DFT results

Task: estimate the r2SCAN+U result for Mg3FeO4 (Pm-3m).
Answer: heat of formation -2.63 eV atom⁻¹

Q: What does HSE06 give for InSbS3 (P21/m)?
A: The calculated direct gap E_g^dir is 1.88 eV and the calculated energy gap including spin-orbit interaction is 1.34 eV.

Task: estimate the r²SCAN result for Ba3Al2N4 (Pnna).
Answer: volume per atom 17.7 A^3/atom

Task: estimate the r2SCAN+rVV10 result for Ag3AlF6 (C2/m).
Answer: net magnetic moment μ 0.00 Bohr magnetons per atom

Task: estimate the r²SCAN result for Ti3V2Mn3 (Immm).
Answer: maximum local moment m_max 1.74 μB, saturation magnetic polarisation J_s 0.00 T and Fermi-level spin polarization magnitude 0.00 %

Task: estimate the r²SCAN result for the (010) surface of Li4Ca3Si2N6 (C2/m).
Answer: surface formation energy 1.13 J m⁻²

Q: What does r2SCAN+D4 give for a (110)-oriented C2Te2F6 surface (P21/c)?
A: The surface formation energy is 0.08 J m⁻².

Task: estimate the r²SCAN result for MgCdO2 (R-3m).
Answer: crystallographic density D_x 6.27 g/cm^3, energy relative to the most stable decomposition products 59 meV/atom and cohesive energy 4.17 eV atom⁻¹

Task: estimate the r²SCAN result for Ca3GeN (Pm-3m) (remark: the magnetic order is undecided).
Answer: net magnetic moment μ 0.11 Bohr magnetons per atom

Q: What does r²SCAN give for GeMoO2 (R-3m)?
A: The elastic shear modulus is 83 GPa and the Young's modulus is 211 GPa.

Q: What does ab initio molecular dynamics (r2SCAN, at a learned potential's melting point) give for Ti2ZnGe3 (Amm2)?
A: The solid-phase volume V_s at the calculated T_m (AIMD) is 16.39 A^3/atom.

Task: estimate the r²SCAN result for BiNiO3 (P21/c).
Answer: volume per atom 11.2 A^3/atom

Q: What does r2SCAN+U give for K2Zr2O5 (Pnna)?
A: The heat of formation is -3.15 eV atom⁻¹.

Task: estimate the HSE06 result for Ba2MnO3 (C2/c).
Answer: calculated energy gap 3.52 eV

Task: estimate the r²SCAN result for cubic cadmium(II) fluoride.
Answer: ΔE (rutile) 47 meV/atom

Task: estimate the r²SCAN result for Sc5Ni2Bi (I4/mcm).
Answer: elastic shear modulus 16 GPa and Young's modulus 44 GPa

Task: estimate the r²SCAN result for the (111) surface of Nb5B6 (Cmmm).
Answer: work function 4.19 eV

Q: What does r²SCAN give for CdGaAlTe4 (I-4)?
A: The bulk modulus K is 31 GPa.

Task: estimate the r²SCAN result for Ni5GaP (P4/mmm).
Answer: heat of formation -0.45 eV atom⁻¹

Task: estimate the PBEsol+DMFT at 600 K result for MgFeGaO4 (P4122) (double counting: following, bands: pbesol, kelvin: 600).
Answer: fraction of states at the poorer edge of the gap from a single magnetic species in dynamical mean-field theory 42 %

Task: estimate the HSE06 result for Cs5AsS4F2 (Amm2).
Answer: calculated energy gap 3.17 eV

Q: What does r²SCAN give for Mg2SnSiN4 (I-42m)?
A: The calculated energy gap is 1.82 eV.

Task: estimate the r²SCAN result for NiTi2O5 (Cmcm).
Answer: heat of formation -2.76 eV atom⁻¹

Q: What does r2SCAN+rVV10 give for TmMgZn (P-62m)?
A: The elastic shear modulus is 24.1 GPa and the Young's modulus is 64.2 GPa.